Simulation summary

| formula | space group | system | method | remark | result |
|---|---|---|---|---|---|
| Fe3CoPd4Mn4Ni4 | P2/m | - | DFT-PBEsol | doubtful | average distance d_avg from Co to the 12 nearest atoms 2.517 Å; average distance d_avg from Fe to the 12 nearest atoms 2.520 Å |
| iron cobalt silicide Fe8Co2Si | C2/m | (100) slab, film 13.7 angstroms in thickness | HSEsol | - | calculated E_gap 0.00 eV |
| In4S2Se3Te | - | neutral tellurium on the sulfur site (site 1 of 2) in a sheet, 20 atoms/cell | HISS+SOC | doubtful | electron affinity (EA) 5.30 eV |
| In2PbBr6 | R3 | Zn substituting for In (site 1 of 2), 1 in 8 | DFT-r2SCAN | - | substitution energy 1.21 eV |
| Ta3WMo2 | P4/mmm | - | DFT-r2SCAN | - | volume per atom 16.7 Å³/atom |
| HfSTe | P21/m | sheet, 1 layer | rev-vdW-DF2 | - | work function φ 5.06 eV |
| Ga5AlN5As | Cm | neutral arsenic on the gallium site (site 5 of 5), 36 atoms/cell | DFT-r2SCAN | - | average nearest-neighbor outward relaxation at the defect site 0.197 Å; maximum host-atom displacement 0.857 Å |
| magnesium bismuth oxide MgBi4O8 | P1 | arsenic dopant on a bismuth site (site 3 of 4), sublattice concentration 1/8 | DFT-HSE06 | - | calculated energy gap between occupied and unoccupied states 2.085 eV |
| molybdenum chromium nitride Mo7CrN8 | P3m1 | indium dopant on a molybdenum site (site 3 of 3), sublattice concentration 1/14 | DFT-HSE06 | - | N(E) within ~0.4 eV of E_F 0.190 states/eV per atom; spin polarization near the Fermi level -27.91 %; net μ_spin per cell 3.668 μB; maximum local spin moment 2.438 μB |
| yttrium aluminum nitride Y6Al2N | Fm-3m | neutral hydrogen interstitial, 36 atoms/cell | DFT-PBEsol | - | N(E) within ~0.4 eV of E_F 0.742 states/eV per atom |
| Ba-Sr-Mg compound Ba3SrMg8 | P3m1 | potassium dopant on a barium site (next to 3 Ba, 12 Mg and 1 Sr), sublattice concentration 1/9 | DFT-r2SCAN | - | unit cell dimension a 6.608 Å; cell length c 10.57 Å; average bond length at the dopant site (16 nearest neighbors) 3.914 Å; ΔV_atom/V_atom -0.018 % |
| Cu2ZnCl4 | I-42m | (101) surface, 4.7 Å film | SOGGA | - | ionization potential (IP) 5.51 eV |
| L12 Pd3Sn | - | gallium dopant on a tin site, sublattice concentration 1/8 | N12 | - | substitution energy 0.39 eV |
| Ra2CaPtO6 | Fm-3m | Cl substituting for O, 1 in 24 | DFT-HSE06 | doubtful: the cell isn't fully relaxed | substitution energy -0.85 eV |
| Nb2SC MAX phase | - | (11-20) slab, film 4.9 angstroms in thickness | AM05 | - | N(E) within ~0.2 eV of E_F 0.516 states/eV per atom |
| GeC2Sn3Si2 | P1 | - | DFT-HSE06 | doubtful: it includes the strain energy of another functional's geometry | ΔE_mix vs. Cm Ge3Sn3Si2 and Cm C3Sn3Si2 32.55 meV atom⁻¹ |
| LiCuAg2Cl4 | I-42m | - | DFT-PBEsol | - | m_h* (harmonic average over directions) 2.095 m₀; median ħω of optical transitions 7.661 eV; ΔE_mix vs. I-42m LiAg3Cl4 and I-42m LiCu3Cl4 3.222 meV atom⁻¹ |
| mercury zinc telluride Hg3ZnTe4 | R3m | - | DFT-PBEsol | - | volume per atom 32.8 Å³/atom |
| V-W compound VW8 | I4/mmm | (110) slab, film 19.9 angstroms in thickness | r²SCAN+rVV10 | - | E_surf 3.86 J/m2 |
| Ag-Zn-Sn compound Ag2Zn2Sn | P4/mbm | (100) slab, film 11.7 angstroms in thickness | DFT-HSE06 | - | work function φ 4.33 eV |
| vanadium niobium molybdenum telluride V2NbMoTe8 | Pmm2 | tin dopant on a vanadium site (site 1 of 2), sublattice concentration 1/4 | r²SCAN+rVV10 | - | N(E) within ~0.4 eV of E_F 0.481 states/eV per atom; spin polarization near the Fermi level 5.75 %; maximum local spin moment 1.581 μB |
| tin mercury sulfide SnHgS2 | P3m1 | arsenic dopant on a sulfur site (site 1 of 2), sublattice concentration 1/18 | DFT-HSE06 | - | substitution energy 1.65 eV |
| Ba-Pt-In compound BaPtIn5 | P4/mmm | - | DFT (LDA) | - | N(E) within ~0.4 eV of E_F 0.371 states/eV per atom |
| La5P4As | Immm | (001) surface, 10.6 Å film | DFT-r2SCAN | - | N(E) within ~0.2 eV of E_F 0.256 states/eV per atom |